Compound, Space group, System, Method, Remark, Average electron effective mass [m₀]
K2GeBr6, "I4/m, No. 87", -, DFT (LDA), -, 0.40
beta-CuCNS, R3m, -0.8% uniaxial strain along [11-20], DFT-HSE06, -, 0.51
CS14, "R-3m, No. 166", under 1.5 GPa, DFT (LDA), -, 0.52
Cu3Al3SiSe8, "P-4, No. 81", -, DFT-r2SCAN, -, 0.21
W3MoO12, "I4mm, No. 107", under 9 GPa, mTASK, doubtful, 0.27
LaYLu2O6, P4/mmm, -, DFT-r2SCAN, -, 0.74
Zn2SSe, "R3m, No. 160", under 1.5 GPa, DFT-r2SCAN, -, 0.17
Cd3Be2Te5, "Imm2, No. 44", -, PBEsol+D3(BJ), -, 0.11
C10H4Br2N4S4, "P21/c, No. 14", under 2 GPa, DFT (LDA), -, 1.55
C7H3IN4, P21, at 1.5 GPa, rVV10, -, 4.01
RbSbSeTe, "R3m, No. 160", in the unit cell of KSbSeTe, DFT-HSE06, -, 0.17
BiBr2I, "C2/m, No. 12", -, r2SCAN+D3(BJ), -, 0.65
rhombohedral bismuth ferrite, "R3c, No. 161", applied [1-100]–[11-20] shear of +3.6%, r2SCAN+rVV10, -, 4.09
Al8N2AsP3Sb2, "C2, No. 5", -, LMBJ, doubtful, 0.28
Cd2MoWO8, "I-4, No. 82", -, DFT-PBEsol, -, 0.81
chalcopyrite AgGaS2, I-42d, +0.8% biaxial strain in the (110) plane, DFT-PBEsol, -, 0.13
Sr2CaNP, "Imma, No. 74", -, DFT-PBEsol, -, 0.20
Nb2Ir2GaBi, "I-42d, No. 122", in the unit cell of Nb2Co2GaBi, vdW-DF2, doubtful, 0.23
RbMgAgTe2, "Cmme, No. 67", -, DFT-r2SCAN, doubtful, 0.34
NaCrTe2, "P-3m1, No. 164", -, MGGAC, -, 0.67
C14H8N2, P21, at 3 GPa, HSE06+D3(BJ), doubtful: the cell isn't fully relaxed, 1.94
hydrogen chloride, "Pnma, No. 62", under 3 GPa, r2SCAN+D3(BJ), -, 0.65
C8H4N2, "P21/c, No. 14", under 4.5 GPa, rVV10, -, 1.13
barium hafnium sulfide, "R-3, No. 148", -, DFT-PBEsol, -, 0.79